First-principles data

a shorted capacitor of polar (Pca21) ZrO2 (111) between Ru(0001) electrodes, 6 cation planes thick, hcp Ru strained to fit the film, abrupt single-domain model, polarization counted from cubic fluorite, with 1/2 O added for each outermost cation at its top interface, polarized away from the top interface / RPBE on r2SCAN+rVV10 geometries (remark: not checked against measurements) / top-interface CBO shift from the stoichiometric-interface value: 0.42 eV
Pca2_1 Hf₀.₅Zr₀.₅O₂(111) ferroelectric capacitor with Pt(111) electrodes under short-circuit boundary conditions, 6 cation planes thick, ordered alloy, fcc Pt strained to fit the film, abrupt single-domain model, polarization counted from cubic fluorite, with 1/2 O added for each outermost cation at its top interface, polarized toward the top interface / r2SCAN+rVV10 (remark: not checked against measurements; an electrode reconstructed; the film became distorted at an interface; an electrode reconstructed in the reference capacitor) / top-interface CBO shift from the stoichiometric-interface value: 1.18 eV
wurtzite AlN(0001) capacitor with Ru(0001) electrodes under short-circuit boundary conditions, 8 cation planes thick, hcp Ru strained to fit the film, abrupt single-domain model, with 1/3 N added for each outermost cation at its top interface, polarized away from the top interface / TASK on r2SCAN+rVV10 geometries (remark: not checked against measurements; sensitive to the k-mesh in the reference capacitor) / top-interface CBO shift from the stoichiometric-interface value: -0.59 eV
SrRuO₃/t-PbTiO₃ (P4mm)/SrRuO₃ (001) junction with RuO₂-terminated electrodes at zero bias (short circuit), N = 17 cation planes, PbO-ended film, epitaxially strained cubic perovskite SrRuO₃ electrodes, abrupt interfaces, one polar domain, 100% Ca on the outermost cation sites at the top interface, P down (away from the top interface) / LDA on r2SCAN+rVV10 geometries (remark: not checked against measurements; sensitive to spin; a band edge is near the Fermi level in r2SCAN+rVV10, so carriers may spill into the film; a band edge is near the Fermi level in r2SCAN+rVV10, so carriers may spill into the film in the reference capacitor) / top-interface CBO shift from the stoichiometric-interface value: 0.14 eV